Computed values

| Compound | Symmetry | Functional | Largest DMFT instantaneous on-site magnetic moment (z component) [Bohr magnetons] | DMFT long-time local moment along one axis in the paramagnetic state, maximum over sites [Bohr magnetons] | PM-phase electronic gap within DMFT [eV] |
|---|---|---|---|---|---|
| zinc-blende CoO | F-43m | PBEsol+DMFT at 600 K, paramagnetic | 2.87 | 2.8 | 2.7 |